Calculated properties

Crystal & Space group & System & Functional & Remark & Result \\
\hline
Ru$_2$Al$_3$ & I4/mmm & Os$_2$Al$_3$ structure, sheared on the (010) plane in the [100] direction, all other stresses zero & DFT-r2SCAN & - & true (Cauchy) shear stress when sheared by 21% 23.0 GPa \\
titanium disilicide (TiSi$_2$) & P6$_2$22 & C40 structure, (11$\bar{2}$1)[$\bar{1}$2$\bar{1}$$\bar{3}$] shear, all other stress components relaxed & DFT-r2SCAN & - & true (Cauchy) shear stress when sheared by 1.4% 1.72 GPa; true (Cauchy) shear stress when sheared by 3.5% 4.26 GPa; true (Cauchy) shear stress when sheared by 7% 8.17 GPa; true (Cauchy) shear stress when sheared by 10.5% 11.2 GPa; true (Cauchy) shear stress when sheared by 14% 13.1 GPa; true (Cauchy) shear stress when sheared by 17.5% 14.1 GPa \\
NiGe & Pnma & MnP-type structure, axes b < a < c, in shear on (010) along [100], other stresses relaxed & DFT-PBEsol & - & true (Cauchy) shear stress when sheared by 16.7% 13.8 GPa; true (Cauchy) shear stress when sheared by 17.1% 13.8 GPa; true (Cauchy) shear stress when sheared by 17.5% 13.7 GPa; true (Cauchy) shear stress when sheared by 17.9% 13.5 GPa; true (Cauchy) shear stress when sheared by 18.4% 13.2 GPa; true (Cauchy) shear stress when sheared by 19.2% 3.52 GPa \\
barium difluoride (BaF$_2$) & Fm$\bar{3}$m & fluorite structure, (001)[100] shear, other stress components relaxed & DFT-PBEsol & past the first instability in r2SCAN & true (Cauchy) shear stress when sheared by 31.5% 7.28 GPa; true (Cauchy) shear stress when sheared by 35% 7.64 GPa; true (Cauchy) shear stress when sheared by 38.5% 7.79 GPa; true (Cauchy) shear stress when sheared by 42% 7.79 GPa; true (Cauchy) shear stress when sheared by 45.5% 7.59 GPa \\
TiB2 & P6/mmm & AlB2-type structure, in shear on (10-10) along [-12-10], other stresses relaxed & DFT-PBEsol & - & true (Cauchy) shear stress when sheared by 35% 59.0 GPa \\